beta-TaNO (P21/c, #14), (0 0 1) slab, 7.6 Å slab by vdW-DF-cx -> electron affinity 5.03 eV
GeS, sheet by DFT (LDA) -> electron affinity 3.47 eV
2H-CuAlO2 (P63/mmc, #194), (11-20) slab, 7.2 Å slab by hybrid DFT (HSE06) -> electron affinity 2.74 eV
wurtzite GaSb (P63mc), (10-10) surface, 7.5 Å film by PBE+D3(BJ) -> electron affinity 3.99 eV [experimental value: GaSb (F-43m): electron affinity 4.06 eV (approximate value)]
InGa5As6 (P31m), (10-10) surface, 18.2 Å film by HSE06@PBE -> electron affinity 3.78 eV
InGaN2, (11-20) film, about 8 Å thick (on the ordered crystal's own axes) by PW91 -> electron affinity 4.62 eV
zinc-blende BP (F-43m, #216), (1 1 0) slab, 9.6 Å slab by PBEsol+D3 -> electron affinity 5.18 eV
ordered Sn0.5Ge0.5Se (Pmc21, #26), nanosheet, 3L by DFT (LDA) (remark: doubtful) -> electron affinity 4.58 eV